Task: estimate the PET-OMat-S (machine-learned potential) result for the (010) surface of Pd₅Zn₆ (space group No. 12) (12.8 Å thick).
Answer: E_surf 0.90 J/m^2

Task: estimate the HSE12 result for the (10-10) surface of Y3RhIn2Al3 (space group P-62m) (12.3 Å film) (remark: doubtful: it includes the strain energy of another functional's geometry).
Answer: E_surf 1.30 J/m^2

Task: estimate the vdW-DF3-opt1 result for the neutral Hᵢ defect in Zr₂Ta₂WC₅ (space group No. 12) (cell size N_atoms = 30).
Answer: DOS within ~0.4 eV of EF 0.271 states/eV per atom

Task: estimate the r²SCAN result for Y substituting for Ir in IrSn (space group P-3m1) (1 in 18).
Answer: a 3.992 Å, c lattice constant 5.732 Å, average bond length at the dopant site (8 nearest neighbors) 2.960 Å and change in cell volume per atom 1.854 %

Task: estimate the HSE06 result for the (11-20) surface of SrNiCuSi (space group No. 187) (6.1 Å thick).
Answer: DOS within ~0.2 eV of EF 0.585 states/eV per atom

Task: estimate the HSE06 result for a (100) film of YHfSb (about 8 Å thick (on the ordered crystal's own axes), with Lu for the outermost Y).
Answer: DOS within ~0.2 eV of EF 0.744 states/eV per atom

Q: What does r²SCAN+SOC give for Pt2Pd4In (space group C2/m)?
A: The DOS within ~0.2 eV of EF is 0.827 states/eV per atom.

Q: What does r²SCAN give for WMoGe4 (space group Cmmm)?
A: The ΔEf is 0.01 eV/atom.

Q: What does GGA-PBEsol give for the (11-20) surface of KBaSb (space group No. 194) (11.9 Å thick)?
A: The E_surf is 0.44 J/m^2.

Q: What does GGA-PBEsol give for CaPt₃Ga₂ (space group No. 191)?
A: The incompressibility is 152 GPa.

Q: What does HSE12 give for Ca3Pt2Ni7 (space group R-3m)?
A: The DOS within ~0.4 eV of EF is 0.246 states/eV per atom, the spin polarization ratio near the Fermi energy is -17.36 % and the highest spin moment of any atom is 0.846 μ_B.

Task: estimate the GGA-PBEsol result for the (0001) surface of Mn (space group No. 194) (15.9 Å thick).
Answer: DOS within ~0.2 eV of EF 1.234 states/eV per atom

Q: What does r²SCAN give for the neutral Al_In defect in In₂Al₅Sb₇ (space group No. 44) (cell size N_atoms = 28)?
A: The computed maximum gap around the Fermi energy is 1.338 eV and the computed gap between the highest occupied and lowest unoccupied levels is 1.338 eV.

Task: estimate the LDA+U result for Bi substituting for S in MgZn3S4 (space group P-43m) (1 in 16).
Answer: total spin magnetic moment of the cell 1 μ_B and highest spin moment of any atom 0.239 μ_B

Q: What does r²SCAN give for the (10-10) surface of RhCo (space group No. 164) (4.5 Å thick) (remark: doubtful: this method may have relaxed the cell to another structure than the given one)?
A: The magnetic moment per atom is 1.58 μB per atom.

Q: What does r²SCAN give for the (110) surface of Mg₂Sc₃Ni₂ (space group No. 65) (10.8 Å thick)?
A: The magnetic moment per atom is 0.12 μB per atom.

Task: estimate the r²SCAN result for the neutral V_As defect (site 3 of 7) in InGa₄Al₂As₇ (space group No. 160) (cell size N_atoms = 42).
Answer: mean outward displacement of first-shell atoms from the defect site -0.207 Å and largest displacement of a host atom 0.554 Å

Task: estimate the GGA-PBEsol result for the (010) surface of TaPt₂Se₃Te₃ (space group No. 8) (7.7 Å thick).
Answer: E_vac − E_CBM 4.84 eV

Q: What does r²SCAN give for the (101) surface of BaFe2Se4 (space group I4/m) (12.9 Å film) (remark: not the ground state; doubtful)?
A: The ⟨dNN⟩ is 2.375 Å, the distance between the top and bottom atomic planes of the slab is 12.51 Å and the closest atom–atom distance is 2.167 Å.

Task: estimate the r²SCAN result for Te substituting for Se in Pd3Tl2Se2 (space group R-3m) (1 in 8).
Answer: substitution energy 0.30 eV

Q: What does HSE06 give for Mg substituting for In in PtIn2 (space group Fm-3m) (1 in 16)?
A: The DOS within ~0.4 eV of EF is 0.354 states/eV per atom.

Task: estimate the HSE06 result for the (101) surface of Nb₂Si (space group No. 140) (7.8 Å thick) (remark: doubtful: it includes the strain energy of another functional's geometry).
Answer: E_surf 2.59 J/m^2

Task: estimate the GGA-PBEsol result for the neutral Bi_In defect (4-fold site) in Au₂In₂SnBi (space group No. 160) (24-atom host supercell, chemical potentials taken from the elemental phases).
Answer: energy of formation 0.58 eV

Task: estimate the rVV10 result for RuSeTe (space group No. 198).
Answer: computed direct band gap 0.815 eV

Q: What does HSE06 give for a (001)-oriented slab of ScGe (approx. thickness 10 Å, Zr instead of the outermost Sc)?
A: The computed bandgap is 0.00 eV.

Q: What does r²SCAN give for the (110) surface of Ba₂Cd (space group No. 139) (8.9 Å thick)?
A: The DOS within ~0.2 eV of EF is 1.094 states/eV per atom.

Task: estimate the HSE03 result for the (001) surface of Ag₂CuIn₄ (space group No. 12) (10.5 Å thick) (remark: doubtful: it includes the strain energy of another functional's geometry).
Answer: E_surf 0.61 J/m^2

Task: estimate the r²SCAN+SOC result for the neutral V_P defect (5-fold site) in Sr₂ScPd₇P₃ (space group No. 119) (26-atom host supercell, chemical potentials taken from the elemental phases) (remark: doubtful: it includes the strain energy of another functional's geometry).
Answer: energy of formation 2.55 eV

Q: What does r²SCAN give for the Na_Ti defect in orthorhombic perovskite BaTiO₃ (1 out of 8)?
A: The substitution energy is 10.87 eV.

Task: estimate the PET-OMat-S (machine-learned potential) result for In₂AlGaS₄ (space group No. 5).
Answer: shear sound speed (polycrystalline) 1.406 km s⁻¹ and Debye characteristic temperature from elastic data 157.0 K

Q: What does GGA-PBEsol give for a neutral Al-on-Co antisite (site 1 of 2) in Ru2Co3NiAl6 (space group Pmmm) (24-atom cell, from the pure elements)?
A: The energy of formation is 1.29 eV.

Measurements on RhAsTe (pyrite type, Pa-3) find a density of 8.66 g/cm³ (298 K, X-ray density).
Task: estimate the HSE06 result for RhAsTe (space group Pca21).
Answer: a 6.154 Å, lattice parameter b 6.166 Å, c lattice constant 6.157 Å, ρ_calc 8.683 g/cc, ⟨dNN⟩ 2.517 Å and closest atom–atom distance 2.475 Å